Simulation summary

crystal  space group  system  method  remark  result
elemental silicon-I  -  antimony–bismuth complex (Sb_Si–Bi_Si), net spin 1 μB at charge +1 and 0 μB at charge 0  DD-r2SCAN + one-dimensional multiphonon theory with HSE06 coupling  it has rearranged away from the named sites; the pair isn't bound at some charges; one vibration describes it poorly; from an extrapolated curve; near or past the s-wave limit, so it only shows fast capture; such values missed their lab check badly, and real capture can be far faster  direct NMP electron capture cross section, 300 K, charge state +1 1.9e-12 cm²
α-cristobalite SiO2(101) with single silanols (one OH per surface Si) at 4.9 per nm²  -  reaction O-ZnCl* + H → O-Zn* + HCl (ligand's removal by a hydrogen atom; following O-H* + ZnCl2 → O-ZnCl* + HCl; the grafted Zn is bonded to one O and one OH of the surface), 1.63 nm² cell  HSE06-D3(BJ)//r2SCAN+rVV10  not checked against measurements  barrier height referenced to the adsorbed state 0.50 eV; ETS relative to separated reactants 0.49 eV; backward barrier from the adsorbed products 0.71 eV; overall activation energy, largest rise from any state to a later one, with desorption included 0.56 eV
gaseous FeCpEt(CO)  -  name: carbonyl(cyclopentadienyl)(ethyl)iron  G0W0@ωB97X-D3(BJ)//ωB97X-D3(BJ)  not checked against measurements; a ground state's spin is unsure  binding energy of occupied level 13 counted down from the HOMO, degenerate levels counted once 15.0 eV; binding energy of occupied level 14 counted down from the HOMO, degenerate levels counted once 15.3 eV; binding energy of occupied level 15 counted down from the HOMO, degenerate levels counted once 15.7 eV; binding energy of occupied level 16 counted down from the HOMO, degenerate levels counted once 17.8 eV; binding energy of occupied level 17 counted down from the HOMO, degenerate levels counted once 18.1 eV; binding energy of occupied level 18 counted down from the HOMO, degenerate levels counted once 18.2 eV
hydroxylated Al2O3(0001) of the α phase, with 15.3 bridging OH groups per nm²  -  reaction O-Ta(NtBu)(NEt2)2* + H2O → O-Ta(NtBu)(NEt2)(OH)* + HNEt2 (co-reactant's ligand exchange; following O-H* + Ta(NtBu)(NEt2)3 → O-Ta(NtBu)(NEt2)2* + HNEt2; the grafted Ta is bonded to one O and two OH of the surface), 1.37 nm² cell  HSE06-D3(BJ)//r2SCAN+rVV10  r2SCAN+rVV10 missed its lab check on barriers; a higher saddle may lie on the way; a lower path may exist  E_act (adsorbed reactants → TS) 1.44 eV; TS energy relative to isolated reactants 0.70 eV; backward activation energy from the adsorbed product complex 0.72 eV
surface step Al(C2H5)3Cl* + RuCl3* → Al(C2H5)2Cl* + Ru(C2H5)Cl3* on the Al/Ru-terminated (110) face of RuAl  -  -  harmonic transition-state theory on rev-vdW-DF2  this method missed its lab check on barriers; the barrier may be far too high, as the path may not begin at the reactant's lowest pose; no saddle, as the path falls straight to the products  log10 of the backward rate constant in site⁻¹ s⁻¹ at 300 °C and unit coverages -4.1
indium gallium zinc oxide  P2/m, No. 10  vacancy–aluminum complex (V_In–Al_Zn), with its cations ordered, on the In site with 6 O neighbours at a mean 2.19 Å, net spin 1 μB at charge +1 and 2 μB at charge 0, in a metastable form at charge +1  HISS  the same atoms are lower as another defect; may be a broken-symmetry spin state; one charge is never the lowest (negative U); the spin is unsure; such values missed their lab check  ΔE_rel at q = +1, initial geometry q = 0 1.46 eV; dimensionless Huang–Rhys coupling constant S for the defect relaxing in charge state +1 from its charge 0 geometry 48; effective phonon energy ħΩ in charge state +1, along the +1/0 configuration coordinate 27 meV; ΔE_rel at q = 0, initial geometry q = +1 1.54 eV; dimensionless Huang–Rhys coupling constant S for the defect relaxing in charge state 0 from its charge +1 geometry 44; effective phonon energy ħΩ in charge state 0, along the +1/0 configuration coordinate 32 meV
pristine (111) facet of Rh  -  ordered monolayer of the thiol C2H6S (R-SH → RS* + ½ H2, R = ethyl), 4.6 molecules per nm², 2 per cell  optB88-vdW on rev-vdW-DF2 geometries  not checked against measurements; noisy by about 0.05 eV  work function of the bare surface 5.47 eV
reaction Ti(N(CH3)2)3Cp(g) + 2 H2(g) + 2 SiH4(g) → TiSi2(s) + 3 HCN(g) + 8 CH4(g)  -  -  ωB97M-V with measured sublimation enthalpies and rev-vdW-DF2's formation energy of the solid  this method missed its lab check  ΔH_rxn(298 K) -3.14 eV
wurtzite aluminium nitride  -  hafnium–germanium complex (Hf_Al–Ge_Al), charge +1, spin 1/2, about C1 symmetry, nucleus: N with 2 Al at 1.87 to 1.88 Å, 1 Ge at 1.94 Å and 1 Hf at 2.05 Å, 1.94 Å from the atom with the most spin  r2SCAN on HSE06 geometries  this charge is never the stable one  Voronoi spin population of the atom 0.118 electrons
rutile germanium(IV) oxide  -  silicon–gallium complex (Si_Ge–Ga_Ge), charge -1, C2v symmetry, atom: the defect's Si, with 6 O as neighbours  RPBE at r2SCAN's lattice  -  largest wavenumber from the one-atom partial Hessian (rest of the lattice frozen) 579 cm^-1
decomposition of surface-bound Ir acetylacetonate, Ir(acac)* → Ir(CH3C(O)CHC(CH2)O)* + H*, on Ir(100)  -  acac: acetylacetonate  optB88-vdW//rev-vdW-DF2  this method puts whole depositions too far uphill  ΔE_rxn (species adsorbed separately) -0.48 eV
amorphous In-Zn-O with In:Zn = 2:1  -  O atom (bonded to 3 In and 1 Zn at 2.09 to 2.47 Å), defect-free, quenched sample 3  HSE06 on r2SCAN geometries  such values missed their lab check; a learned potential made the glass  ¹⁷O C_Q 2.15 MHz
4H-SiC  P63mc  Al on Si's site next to As on Si's site, 4H polytype, charge 0, on the Si site with 4 C at 1.89 to 1.90 Å and the Si site with 4 C at 1.88 to 1.89 Å  r²SCAN  such values missed their lab check  initial-state C 1s core-level binding energy shift relative to the pristine crystal for an atom 1.2 Å from the defect center 0.18 eV; initial-state C 1s core-level binding energy shift relative to the pristine crystal, averaged over 2 atoms at 2.5 Å from the defect center (lower value of 2 inequivalent site types at that distance) -0.72 eV; average initial-state C 1s core-level shift (CLS, binding-energy scale) from pristine bulk for 2 atoms in the shell 2.5 Å from the defect center, higher in value of the shell's 2 environments 0.86 eV; initial-state C 1s BE shift vs. pristine bulk (one atom at 3.3 Å from the defect center, lower-valued of 2 distinct environments there) -0.75 eV; initial-state C 1s core-level shift (CLS, binding-energy scale) from pristine bulk for one atom in the shell 3.3 Å from the defect center, higher in value of the shell's 2 site classes 0.83 eV; initial-state chemical shift of the Si 2p binding energy with respect to the defect-free host, averaged over 2 atoms located 3.4 Å from the center of the defect -0.18 eV
tetragonal strontium titanium trioxide  I4/mcm, No. 140  hydrogen–magnesium complex (H_i–Mg_Ti), charge -1, Cs symmetry, local vibrational mode: the highest of 3, mainly a stretch of O-H  PBEsol at r2SCAN's lattice  the perfect host has unstable modes in r2SCAN; rough, as the stretch pulls hard on its neighbours  vibrational frequency in the harmonic approximation 3249 cm^-1
reaction N2H4* → 2 NH2* on Ru(0001) precovered with 1.3 hfac per nm²  -  1.59 nm² cell, hfac: hexafluoroacetylacetonate  harmonic transition-state theory on rev-vdW-DF2  this method missed its lab check on clean surfaces' barriers; any barrier to entering the layer is left out  log10 of the unblocked reaction probability per gas-surface encounter at 300 °C (no blocking by the layer) 0.0
cleavage of the Si–C bond in Si(OH)F2-CH2SiH3 (model cluster for SiC or SiCO) by aqueous NH2O⁻  -  3 further explicit waters, etchant at 1 mol/L, associative path  LC-ωPBE-D3(BJ)/SMD//B3LYP-D4  this method missed its lab check  free energy of the pre-reaction complex with respect to the isolated reactants at 25 °C -36.0 kJ mol⁻¹; Gibbs energy of the first transition state relative to the separated reactants (2 Si-O bonds form and H transfer, 25 °C) 66.3 kJ/mol; free energy ΔG of the reaction intermediate referenced to infinitely separated reactants (adduct, 25 °C) 11.0 kJ mol⁻¹; ΔG of TS2 vs. separated reactants (Si–C cleavage + H transfer, 25 °C) 78.1 kJ mol⁻¹; Gibbs energy ΔG of the post-reactive complex relative to the reactants at infinite separation (25 °C) -115.7 kJ mol⁻¹
diamond (carbon)  -  substitutional osmium impurity, charge -1, spin 1/2, about C3v symmetry, nucleus: C with 4 C at 1.50 to 1.56 Å and 1 Os at 2.49 Å, 2.49 Å from the atom with the most spin, mean of 3 alike  r2SCAN on HSE06 geometries  in a test radical the isotropic part was over 25% off the all-electron value  carbon-13 contact hyperfine coupling -9.67 MHz; anisotropic ¹³C HFC A_aniso (A∥ = A_iso + 2A_aniso) -0.81 MHz
gas-phase dissociative electron attachment e⁻ + Nb(iPr)Cl4 → Nb(iPr)Cl3⁻ + Cl  -  -  B2GP-PLYP-D3(BJ)//ωB97X-D3(BJ)  not checked against measurements  0 K thermochemical limit for the reaction 1.33 eV
amorphous In-Zn-O with In:Zn = 5:1  -  In atom (bonded to 6 O; 3.91 Å from the defect) at an O vacancy with one H 3.4 Å away (charge -1; as H on metal; the missing O was bonded to 3 In and 1 Zn; the metals nearest to the vacant site are In at 1.7 Å, In at 2.0 Å, In at 2.4 Å, In at 2.5 Å and Zn at 3.7 Å)  LAK on r2SCAN geometries  such values missed their lab check, which had only other elements; a learned potential made the glass; the structure isn't a minimum in HSE06; it may ionize in a larger cell; metals trap two of the electrons, and in HSE06 such forms are almost never as stable as charge +1  ¹¹⁵In quadrupole coupling C_Q (eQV_zz/h) 330 MHz
bixbyite diindium trioxide  Ia-3, No. 206  molybdenum–gallium complex (Mo_In–Ga_In), charge +2, spin 1/2, on the In site with 6 O at a mean 2.19 Å and the In site with 6 O at a mean 2.19 Å, about C1 symmetry, nucleus: In with 6 O at 2.12 to 2.29 Å, 3.38 Å from the atom with the most spin  DD-PBE0 on HSE06 geometries  -  quadrupolar coupling constant CQ of ¹¹⁵In 122 MHz; Voronoi spin population of the atom 0.009 electrons
Rh interstitial in a-LaAlO3  -  charge +3, Fermi level at mid-gap, mean over cells' lowest sites  r²SCAN  not checked against measurements; a learned potential made the glass  incorporation energy with respect to bulk Rh 3.57 eV; solution energy relative to a free Rh atom -1.84 eV
amorphous In-Ga-Zn-O (In:Ga:Zn = 4:1:1)  -  O atom (bonded to 2 In and 1 Ga; 2.61 Å from the defect) at an O vacancy with one H 2.5 Å away (charge -1; as H on metal; the missing O was bonded to 4 In; the metals nearest to the vacant site are In at 1.9 Å, In at 2.0 Å, In at 2.0 Å, In at 2.4 Å and In at 3.7 Å)  r²SCAN  such values missed their lab check; a learned potential made the glass; the structure isn't a minimum in HSE06; it may ionize in a larger cell; metals trap two of the electrons, and in HSE06 such forms are almost never as stable as charge +1; includes a lasting rearrangement of the glass  ¹⁷O C_Q 5.10 MHz; electric-field-gradient (EFG) asymmetry η 0.26
single W adatom on Cu(111) with 0.25 ML Ni substituted into the top layer  -  -  r2SCAN+rVV10  not checked against measurements; the added element's arrangement is assumed  adatom migration barrier for hopping in the most favourable direction 0.699 eV; adatom–substrate atom exchange barrier 0.977 eV
Si4O5N2 film on the Si(001) substrate  -  N atom (bonded to 3 Si at 1.75 to 1.88 Å; 2.9 Å from the defect's centre; 2.0 Å into the amorphous Si4O5N2 from the interface) at an N vacancy (charge 0; spin moment 1 μB; 1.6 Å into the amorphous Si4O5N2 from the interface) in a stack  r2SCAN ΔSCF on HSE06 geometries  atoms' shifts narrowly missed their lab check; one small model of the interface; the mean of any spin-split line; the carrier is trapped on other atoms nearby  XPS binding-energy shift of N 1s from the same atom's defect-free value 0.08 eV
monoclinic hafnium(IV) oxide  -  copper–tin complex (Cu_i–Sn_Hf), charge 0, spin 1/2, about C1 symmetry, nucleus: Cu with 3 O at 1.97 to 2.03 Å, 1 Sn at 2.45 Å and 2 Hf at 2.75 Å, part of the defect, 2.45 Å from the atom with the most spin  HSE  not checked against measurements; this charge is never the stable one  CQ(⁶³Cu) -32.7 MHz; EFG asymmetry (Vxx − Vyy)/Vzz 0.71
rutile (titanium(IV) oxide)  -  ruthenium atom occupying a titanium lattice site, net spin 2 μB at charge 0 and 1 μB at charge -1  HSE  depends on the cell's size; such energies were too low in their lab check  vertical transition energy for radiative electron capture, initial charge state 0 0.56 eV; vertical photoionization energy for electron emission from charge state -1 1.99 eV
a shorted capacitor of wurtzite Al0.67Sc0.33N (0001) between Ti-ended TiN(111) electrodes  -  8 cation planes thick, ordered alloy with zigzag chains of the rarer cation, rock-salt TiN strained to fit the film, abrupt single-domain model, with 1 N removed and 1 O added for each outermost cation at its top interface  PBEsol on r2SCAN+rVV10 geometries  not checked against measurements; the electrode is strained by up to 5.6%  net energy change on reversing the polarization from down to up -1.10 J m-2
IrO2  P42/mnm  cleavage on the (101) plane, rutile-type structure  r²SCAN  this method missed its lab check; leaves out plastic flow and lattice trapping  minimum Griffith mode-I fracture toughness over crack-front directions 1.20 MPa m^0.5; mode I critical stress intensity factor from the Griffith criterion, maximized over crack-front directions 1.24 MPa m^0.5
SiO2 on polar 4H-SiC surfaces  -  C atom (bonded to 3 Si at 1.79 to 1.80 Å; 2.3 Å from the defect's centre; 1.0 Å into the 4H-SiC from the interface at the Si face (0001) of 4H-SiC) at a Si vacancy with added 3 H (charge -1; 3.4 Å into the 4H-SiC from the interface at the Si face (0001) of 4H-SiC) in a stack  r2SCAN ΔSCF on HSE06 geometries  atoms' shifts narrowly missed their lab check; one small model of the interface  XPS binding-energy shift of C 1s from the same atom's defect-free value -2.12 eV
interstitial H in the near-interface region of the SiO2/GaN(1-100) system  -  4.6 Å into the amorphous SiO2 from interface 1, bonded to 1 O at charge +1, bonded to 1 Si at charge -1  HSE  one site in one model; its depth differs with its charge  total spin magnetization in charge state -1 0.00 μ_B; d(H–Si), shortest bond of the H atom, q = -1 1.483 angstrom; net atomic charge on the H atom from IAO population analysis, charge state -1 -0.23 e
gallium mononitride  P63mc, No. 186  Cu interstitial at a perfect basal screw dislocation, Burgers vector 1/3⟨11-20⟩, line along ⟨11-20⟩, core structure: shuffle set, in the middle of a six-membered ring, one defect per 12.7 Å of line  HSE06 on r2SCAN geometries  not checked against measurements  stable q (core site, EF − EV = Eg/2) 1 e; equilibrium charge state q in the bulk for EF = E_VBM + Eg/2 1 e; ε(+2/+1) − E_VBM,bulk at the core 0.77 eV; ε(+1/0) − E_VBM,bulk at the core 2.57 eV; ε(0/-1) − E_VBM,bulk at the core 2.73 eV
amorphous Ga-Zn-O with Ga:Zn = 1:1  -  Zn atom (bonded to 4 O at 1.93 to 2.14 Å), defect-free, quenched sample 7  HSE06 on r2SCAN geometries  such values missed their lab check; a learned potential made the glass  zinc-67 quadrupolar coupling C_Q 28.2 MHz